HSE06 ΔSCF predicts that an As atom (bonded to 2 Ga at 2.44 to 2.47 Å and 1 In at 2.63 Å; 1.6 Å from the defect's centre; 0.6 Å into the In0.5Ga0.5As from the interface) at an As dangling bond (backed by two Ga and one In) with added F (charge -2; 1.7 Å into the In0.5Ga0.5As from the interface) in a stack of Al2O3/In0.5Ga0.5As(110) (remark: atoms' shifts narrowly missed their lab check; one small model of the interface; the alloy is an ordered stand-in; the passivant doesn't stay bonded at the defect; the defect has rebonded away from its first site) has an As 3d binding energy shift with respect to the same atom without the defect of -1.47 eV. PBEsol ΔSCF on r2SCAN geometries predicts that a vacancy on the As sublattice complexed with Zn substituting for Ga in CuAu-I ordered In0.5Ga0.5As (space group P-4m2, no. 115) (In and Ga in alternate (001) planes (the real alloy is mostly random), charge 0, atom: As with 1 Zn at 2.39 Å, 1 Ga at 2.45 Å and 2 In at 2.61 Å, 2.4 Å from the defect) (remark: such values missed their lab check; one k-point can split like atoms by about 0.3 eV) has a binding-energy shift of the As 3d photoemission peak from its position in the defect-free material of -0.22 eV. r2SCAN ΔSCF predicts that Ir at an interstitial site in zinc-blende GaAs (space group F-43m, no. 216) (charge -1, atom: As with 4 Ga at 2.41 to 2.79 Å and 1 Ir at 2.48 Å, 2.5 Å from the defect) (remark: such values missed their lab check; one k-point can split like atoms by about 0.3 eV) has a binding-energy shift of the As 3d photoemission peak from its position in the defect-free material of -0.44 eV, an initial-state contribution to the As 3d core-level shift relative to the perfect crystal of -0.31 eV and a core-hole screening component of the arsenic 3d XPS chemical shift vs. the defect-free crystal of -0.13 eV. PBEsol ΔSCF on HSE06 geometries predicts that an As atom (bonded to 2 Ga at 2.39 to 2.48 Å and 1 Al at 2.56 Å; 4.8 Å from the defect's centre; 0.7 Å into the GaAs from the interface) at an As dangling bond (backed by two Ga and one Al) (charge -1; 0.7 Å into the GaAs from the interface) in a stack of overlayer of Al2O3 on (001)-oriented GaAs terminated by arsenic atoms (remark: atoms' shifts narrowly missed their lab check; one small model of the interface) has an As 3d binding energy shift with respect to the same atom without the defect of -0.16 eV, a contribution of initial-state effects to the arsenic 3d XPS shift compared with the same atom without the defect of -0.20 eV and a final-state relaxation contribution to the As 3d BE shift vs. the same atom with no defect of 0.04 eV. HSE06 ΔSCF on r2SCAN geometries predicts that Mg on a lattice site complexed with As on a lattice site in cubic diamond (C) (charge -1, atom: As with 3 C at 1.82 Å and 1 Mg at 2.16 Å, part of the defect) (remark: such values missed their lab check; one k-point can split like atoms by about 0.3 eV) has an As 3d binding energy minus that of arsenic substituting for carbon in charge state +1 of -4.31 eV.